Simulation summary

TlFe(SeO4)2 in No. 148 / r2SCAN+U / electron occupation of the 6s subshell per thallium atom: 2.0 / normalized first moment of the occupied Tl 6s projected density of states about the VBM: -2.02 eV / electron occupation of the 6p subshell per thallium atom: 0.4 / normalized first moment of the occupied Tl 6p projected density of states about the VBM: -2.48 eV / electron occupation of the 3d subshell per iron atom: 5.6 / normalized first moment of the occupied Fe 3d projected density of states about the VBM: -5.92 eV